DFT results

crystal  space group  case  theory  result
hexagonal GeSi  P-6m2, hexagonal  +3.6% [0001]/[11-20] shear strain  DFT-HSE06  softest optical mode frequency at q = 0 (negative if unstable) 67.02 1/cm
rhombohedral Br6LuRb3  R-3, rhombohedral  -  DFT-r2SCAN  softest optical mode frequency at q = 0 (negative if unstable) 34.22 1/cm; orientationally averaged electronic relative permittivity εr,∞ 2.601; directionally averaged long-wavelength refractive index 1.613; birefringence (ne − no) 0.011
monoclinic AsBaO6SbSr  Cm, monoclinic  -  DFT-r2SCAN  softest optical mode frequency at q = 0 (negative if unstable) 83.81 1/cm; orientationally averaged electronic relative permittivity εr,∞ 5.244; directionally averaged long-wavelength refractive index 2.290
monoclinic AgInO8Te2  C2/m, monoclinic  +3% biaxial strain parallel to (001), zero out-of-plane strain  DFT-PBEsol  softest optical mode frequency at q = 0 (negative if unstable) 45.58 1/cm
orthorhombic MoNb4Ta  Cmmm, orthorhombic  under uniaxial strain of +2% in the [100] direction, other dimensions fixed  PET-OMAD-S (machine-learned potential)  softest optical mode frequency at q = 0 (negative if unstable) 106.0 1/cm
hexagonal C2CdPTi4  P-6m2, hexagonal  -  PET-OMat-S (machine-learned potential)  softest optical mode frequency at q = 0 (negative if unstable) 67.35 1/cm
CsLaTl2I6  R3  on the lattice of RbLaTl2I6  DFT-PBEsol  softest optical mode frequency at q = 0 (negative if unstable) 21.61 1/cm
La3Y3Zn3AlSn2  Imm2  on the lattice of La3Y3Zn3AlGa2  MACE-MPA-0 (machine-learned potential)  softest optical mode frequency at q = 0 (negative if unstable) 35.69 1/cm
rhombohedral AgBr6LiPb2  R3, rhombohedral  at the lattice parameters of LiAgPb2Cl6  DFT-PBEsol  softest optical mode frequency at q = 0 (negative if unstable) 36.50 1/cm; orientationally averaged electronic relative permittivity εr,∞ 5.726; directionally averaged long-wavelength refractive index 2.393; birefringence (ne − no) -0.103
rhombohedral Mg5Se2Te3  R3m, rhombohedral  -  DFT-PBEsol  softest optical mode frequency at q = 0 (negative if unstable) 25.47 1/cm
tetragonal CdHgMg2Se4  I-4, tetragonal  -  DFT-PBEsol  softest optical mode frequency at q = 0 (negative if unstable) 37.07 1/cm
Mg2NiAu  Fm-3m  -  optPBE-vdW  softest optical mode frequency at q = 0 (negative if unstable) 92.32 1/cm
monoclinic CN2Ta2V  Pm, monoclinic  -  PET-OMAD-S (machine-learned potential)  softest optical mode frequency at q = 0 (negative if unstable) 140.9 1/cm
L12 Ni3Fe  Pm-3m  +2.4% biaxial strain in the (001) plane  DFT-PBEsol  softest optical mode frequency at q = 0 (negative if unstable) 177.4 1/cm
orthorhombic MgNOSc  Pmma, orthorhombic  -  SevenNet-0 (machine-learned potential)  softest optical mode frequency at q = 0 (negative if unstable) 113.9 1/cm
Zn4SSeTe2  Cm  +1.5% uniaxial strain along [010]  DFT-PBEsol  softest optical mode frequency at q = 0 (negative if unstable) 47.51 1/cm